Crystal  Space group  Case  Functional  Remark  Result
As vacancy near the interface of Al₂O₃ on As-terminated In₀.₅Ga₀.₅As(001)  -  3.8 Å into the In0.5Ga0.5As from interface 1, the upper As-terminated (001) face of In0.5Ga0.5As against Al2O3, at a site bonded to 2 Ga + 2 In, Fermi level at the VBM of In0.5Ga0.5As, against grey As  HISS  one site in one model; includes a wider rearrangement of the stack; not checked against measurements  formation energy (charge +1) 2.27 eV; formation energy (charge 0) 3.08 eV
polar orthorhombic (Pca21) Hf₀.₅Zr₀.₅O₂  -  film constrained in plane to the (101) net of the polar phase, biaxially strained by 0%, own lowest-energy orientation, alloy modeled by one Hf₁₆Zr₁₆O₆₄ SQS  r2SCAN+rVV10  -  mean Bader charge of Hf 2.73 e; mean Bader charge of Zr 2.69 e; mean Bader charge of O -1.36 e
product complex of the gas-phase abstraction Pt(MeCp)(CH3)3 + O → Pt(cyclo[C(CH2)CHCHCHCH])(CH3)3 + OH  -  multiplicity = 3  PBE0-D3(BJ)//ωB97X-D3(BJ)  not checked against measurements  enthalpy at 298 K relative to the separated reactants -67.3 kJ/mol
adsorbate-free Ru(0001)  -  C atom (in C14H18Ru; bonded to H, 2 C and Ru; one of 4 alike) of reacted Ru(EtCp)2 (rearranged), adsorbed at an areal density of 0.99/nm²  PBEsol ΔSCF on r2SCAN+rVV10 geometries  not checked against measurements; other products may be lower  core-level C 1s binding-energy shift (relative to C bonded to H, 2 C and Ru in gaseous Ru(EtCp)2, a mean over 8 such atoms, after adding the adsorbate-free surface's work function) -0.25 eV
pristine bixbyite Y₂O₃(111) surface  -  top Y atom (originally bonded to 5 O) carrying 1 CH3COO (the surface has 1 H on its O atoms), 1.94 nm² surface cell  r2SCAN+rVV10  a state may be metastable  Bader charge of the Y atom 2.20 e; total Bader charge of the ligands -0.84 e; outward displacement of the Y atom 0.03 Å; length of the Y atom's shortest bond to the surface 2.13 Å; number of the Y atom's remaining bonds to the surface 4
GaP  -  As incorporated on the Ga sublattice, charge -1, spin 1/2, about C3v symmetry, nucleus: P with 4 Ga at 2.35 to 2.36 Å, 5.39 Å from the atom with the most spin, mean of 3 alike  PBEsol on HSE06 geometries  a mean over unlike nuclei or directions; the isotropic part lacks core polarization; in a test radical the isotropic part was over 25% off the all-electron value  isotropic ³¹P hyperfine coupling a 57.1 MHz; axial ³¹P hyperfine coupling b (A∥ = a + 2b) 2.76 MHz
reaction Mo((CH3)3CN)2(NH2)* → Mo((CH3)3CN)(NH2)* + (CH3)3CN* on Mo/N-terminated β-Mo2N(001)  -  -  harmonic transition-state theory on rev-vdW-DF2  this method missed its lab check on barriers; the program warned about an electronic state; only an estimate, as no saddle converged  log10 of the forward rate constant in s⁻¹ (200 °C) 3.9; log10 of the forward rate constant in s⁻¹ (300 °C) 5.6; log10 of the forward rate constant in s⁻¹ (400 °C) 6.7; log10 of the backward rate constant in s⁻¹ (300 °C, per site at unit coverages) 3.4
the reaction Co(EtCp)2* + O* → Co(cyclo[C(CHCH3)CHCHCHCH])(EtCp)* + OH* on Co(0001)  -  -  harmonic transition-state theory on r2SCAN+rVV10//rev-vdW-DF2  the same calculation in rev-vdW-DF2 missed its lab check on barriers; its magnetic state may differ from rev-vdW-DF2's; an adsorbate's ring lies on the surface, and has nearly left its metal; no saddle, and the path may rise further  log10 of the backward rate constant in s⁻¹ (300 °C, per site at unit coverages) -0.8
a-In–Ga–Zn–O with cation ratio In:Ga:Zn = 1:4:1  -  Ga atom (bonded to 4 O; 3.84 Å from the defect) at an O vacancy holding two H (charge +2; as one H on metal and a hydroxyl; the missing O was bonded to 2 Ga and 1 Zn; nearest metals Ga at 1.8 Å, Ga at 1.9 Å, Zn at 2.6 Å, Ga at 2.9 Å and Ga at 3.7 Å)  r2SCAN meta-GGA  not checked against measurements; a learned potential made the glass; without the cell's charged background, about 0.2 eV higher per unit of positive charge; with the core hole its sign may differ  initial-state Ga 1s binding-energy shift (relative to its element's mean in the defect-free film) 0.36 eV; initial-state Ga 1s binding-energy shift (relative to the same atom without the defect) 0.23 eV
Si-centred dangling bond with mixed Si₂Ge back-bonding in HfO₂/SiO₂/Si₀.₅Ge₀.₅(001) strained to Si  -  0.6 Å into the Si0.5Ge0.5 from interface 4, the lower (001) face of Si0.5Ge0.5 against SiO2, total charge +1, reaction: Si-H + H on an anion → bare Si + H2  HSE06 hybrid DFT  one path at one site in one model; the reactants have a lower arrangement; this method missed its lab check  energy of the initial state relative to the neutral dangling bond alone, H2 in the gas and a hole at the valence edge of Si0.5Ge0.5 -0.26 eV
α-cristobalite SiO₂(101) with 4.9 single Si-OH groups per nm²  -  reaction O-H* + Fe(iPr-amd)2 → O-Fe(iPr-amd)* + HiPr-amd (first ligand exchange; iPr-amd = N,N'-diisopropylacetamidinato), 1.63 nm² surface cell  r2SCAN+rVV10  this method missed its lab check on barriers  activation barrier (from the adsorbed state) 0.20 eV; transition-state energy (relative to the separated reactants) -1.10 eV; reverse barrier (from the adsorbed products) 1.01 eV; overall barrier (largest rise from any state to a later one, desorption included) 1.52 eV
the reaction CH3CH(CH2)OH* → CH3C(CH2)OH* + H* on Pt(111)  -  -  rev-vdW-DF2  not checked against measurements  reaction energy (each species adsorbed separately) -0.37 eV
W substituting for Ni at the Σ5 (310)[001] symmetric tilt grain boundary in fluorite NiSi₂  -  areal solute density 1/0.92 nm⁻²  RPBE  not checked against measurements; may depend strongly on the coverage; the fracture surfaces are metastable; the cut leaves faces that lie above the crystal's plain ones  Rice-Wang change in the work of separation per solute atom (negative if embrittling) (solute at its most stable site on either fracture surface) -0.08 eV
monoclinic ZrO₂  -  complex of Ta incorporated on the Zr sublattice and Cl incorporated on the O sublattice, -1 charge state, spin-1/2, at the O site with 3 Zr neighbors at an average distance of 2.09 Å, near-C1 symmetry  PBEsol on HSE06 geometries  this charge is never the stable one  net spin on all the Cl atoms 0.03 electrons; net spin on all the O atoms 0.26 electrons; net spin on all the Ta atoms 0.52 electrons; net spin on all the Zr atoms 0.19 electrons
HfSi  No. 62  complex of a Hf vacancy and the C interstitial  r2SCAN meta-GGA  another form may be the real one  relaxation volume (192-site supercell) -0.6 Å³; distance from the defect atom to the nearest Si atom 1.97 Å; distance from the C defect atom to the center of the vacant site 1.72 Å; Bader charge of the C defect atom -2.19 e
diffusion of the interstitial C along the coincidence interface of RuAl(110) with Ti-terminated TiN(111)  -  surface cell ratio 13:21, misorientation 11.3°, ε1 = 1.7% and ε2 = -1.2% in TiN  RPBE  the same calculation in r2SCAN missed its lab check; an idealized interface  segregation energy from the same defect in bulk RuAl (negative if bound) -1.64 eV
a shorted capacitor of polar (Pca21) Hf0.5Zr0.5O2 (001) between Ti-ended TiN(111) electrodes  -  8 cation planes thick, ordered alloy, rock-salt TiN strained to fit the film, abrupt single-domain model, polarization counted from cubic fluorite, with 1/6 O added for each outermost cation at its top interface, polarized toward the top interface  LDA on r2SCAN+rVV10 geometries  the same calculation in HSE06 missed its lab check; sensitive to spin  electron barrier (interface that the polarization points away from) 0.77 eV; electron barrier (interface that the polarization points toward) 0.60 eV
YAG (Y3Al5O12)  Ia-3d  Bi on Y's site, with the pure elements as reservoirs  r2SCAN with HSE06 band edges  not checked against measurements  formation energy with Fermi level in mid gap 7.15 eV; most stable charge with Fermi level in mid gap 0.00 e
one F atom replacing one O atom in amorphous In-Zn oxide (In:Zn atomic ratio 2:1)  -  -  HSE06 hybrid DFT  a learned potential made the glass; not checked against measurements; a lower hop is often missed; one hop doesn't show how mobile it is; the sites that gave a value needn't be typical  standard deviation over sites of the lowest single-hop barrier (charge +1, F moves to another place) 0.31 eV
the reaction SiCl2I* → SiCl2* + I* on Ni/Si-terminated NiSi(010) (axes b < a < c)  -  -  harmonic transition-state theory on optB88-vdW//rev-vdW-DF2  the same calculation in rev-vdW-DF2 missed its lab check on barriers  log10 of the forward rate constant in s⁻¹ (200 °C) 11.6; log10 of the forward rate constant in s⁻¹ (300 °C) 11.8; log10 of the forward rate constant in s⁻¹ (400 °C) 12.0; log10 of the backward rate constant in s⁻¹ (300 °C, per site at unit coverages) 5.5
Ti₃AlC–monoclinic HfO₂–Ti₃AlC junction with all three layers (001)-oriented  -  Ti atom (bonded to 1 H at 2.03 Å, 2 C at 2.10 to 2.11 Å and 2 Al at 2.80 to 2.96 Å; bonded to the added H; 4.1 Å into the electrode from the electrode's other outer plane) at interstitial H (4.1 Å into the electrode from the electrode's outer plane) in a stack  LAK ΔSCF on r2SCAN geometries  atoms' shifts narrowly missed their lab check; one small model of the interface; the stack's own moments are left out  core-level Ti 2p binding-energy shift (relative to the same atom without the defect) -0.04 eV
amorphous In-Ga-Zn oxide (In:Ga:Zn = 4:1:1)  -  O atom (bonded to 3 In and 1 Zn; 3.58 Å from the defect) at interstitial H (charge +1; as a hydroxyl; nearest metals In at 2.5 Å, In at 2.6 Å, In at 2.6 Å, In at 2.7 Å and Ga at 2.8 Å)  r2SCAN meta-GGA  such values missed their lab check; a learned potential made the glass  quadrupole coupling C_Q of ¹⁷O -1.83 MHz; field-gradient asymmetry η 0.29
zircon-type ZrSiO₄  -  complex of an O vacancy and Al incorporated on the Si sublattice, minimum-energy configuration at every charge state  HSE06 hybrid DFT  the supercell may bias an open shell's anisotropy; not checked against measurements  lowest principal value of the elastic dipole (positive if it expands the crystal) (charge 0) 0.6 eV; middle principal value of the elastic dipole (positive if it expands the crystal) (charge 0) 0.8 eV; highest principal value of the elastic dipole (positive if it expands the crystal) (charge 0) 7.3 eV
Os  P63/mmc  free-standing 0.65 nm thick (0001) film, 3 atomic layers, with 7.7 Cl atoms/nm² adsorbed in an ordered layer on the top face, 300 K, current along [1-100]  PBEsol + non-self-consistent spin-orbit coupling on rescaled r2SCAN geometries  not checked against measurements; the adsorbed atoms are so close that they probably repel and overlap  ballistic conductance per width 9.76 G₀/nm; ballistic conductance per cross-sectional area 1.17 ×10¹⁵ S/m²; ratio to the bulk's ballistic conductance per area 1.07; ratio to the bulk's conductivity (at the same constant relaxation time) 0.891; ratio to the clean film's ballistic conductance (along the same crystal direction) 0.805
clean AlN(10-10)  -  reaction C3H8(g) → CH(CH3)2* + H* (dissociative adsorption; CH(CH3)2 goes to the Al atom and H to the N atom) at two top atoms that face each other across a trough (bare Al and bare N), 1.23 nm² cell  HSE06-D3(BJ)//r2SCAN+rVV10  not checked against measurements  adsorption energy before reaction (negative if bound) -0.70 eV; reaction energy (from the separated reactants to the product) -1.21 eV
an extra Ni atom in amorphous Hf2Si2O5N2  -  charge +1, mean over cells  r2SCAN meta-GGA  a learned potential made the glass  Bader charge of Ni (at the start of migration) 0.72 e; net spin moment (at the start of migration) 1 μB; distance from Ni to its nearest atom (at the start of migration) 2.00 Å; strain energy of the glass (at the start of migration) 0.70 eV
InGaZnO4  P2/m  Li on Zn's site next to N on O's site, with its cations ordered, on the O site with 2 Ga + 2 Zn neighbours at a mean 2.03 Å, net spin 1 μB at charge +3 and 2 μB at charge +2, in a metastable form at charge +3  HISS  it has rearranged away from the named sites; one charge is never the lowest (negative U); from an extrapolated curve; such barriers missed their lab check, and real ones can be far lower  Marcus capture barrier (electron capture at charge +3) 0.67 eV; Marcus capture barrier (hole capture at charge +2) 0.24 eV
a free-standing (100) film of 6 cation layers cut from antipolar orthorhombic (Pbca) Hf0.5Zr0.5O2  -  indexed on a 10.0 × 5.2 × 5.1 Å cell, Hf and Zr in alternate planes, with 1 HF taken up on each face per 27 Å² cell  r2SCAN+rVV10  not checked against measurements  mean bond length of OH bound to 2 cations (at the surface) 2.11 Å; mean Bader charge of OH bound to 2 cations (at the surface) -0.65 e
hydroxylated m-HfO₂(-111) with 2.3 terminal OH, 2.3 bridging OH and 2.3 H₂O per nm²  -  reaction O-H* + WF6 → O-WF5* + HF (first ligand exchange), 1.31 nm² supercell  RPBE//r2SCAN+rVV10  r2SCAN+rVV10 missed its lab check on barriers; a higher saddle may lie on the way; other bonds change too  overall barrier (largest rise from any state to a later one, desorption included) 0.82 eV
F_O in amorphous In-Ga-Zn-O (In:Ga:Zn = 2:3:1)  -  -  HSE06 hybrid DFT  a learned potential made the glass; not checked against measurements  standard deviation over sites of the reaction energy of filling the O vacancy (from ½F2, charge +2 when empty and +1 when filled, Fermi level at the conduction band minimum) 0.44 eV
Si  -  complex of the Mn interstitial and substitutional Au, charge 0, spin 2, about Cs symmetry, nucleus: Si with 3 Si at 2.33 to 2.38 Å, 1 Au at 2.47 Å and 1 Mn at 2.73 Å, 2.73 Å from the atom with the most spin, mean of 2 alike  HSE06 hybrid DFT  sensitive to the k-mesh; the isotropic part lacks core polarization  isotropic ²⁹Si hyperfine coupling a 19.6 MHz; axial ²⁹Si hyperfine coupling b (A∥ = a + 2b) 4.73 MHz
a-In–Ga–Zn–O with cation ratio In:Ga:Zn = 1:3:2  -  Ga atom (bonded to 4 O; 3.80 Å from the defect) at an O vacancy holding two H (charge +2; as one H on metal and a hydroxyl; the missing O was bonded to 2 Ga and 2 Zn; nearest metals Zn at 1.5 Å, Ga at 1.9 Å, Zn at 2.2 Å, Ga at 2.3 Å and Ga at 3.3 Å)  LAK on r2SCAN geometries  such values missed their lab check; a learned potential made the glass  quadrupole coupling C_Q of ⁷¹Ga -18.6 MHz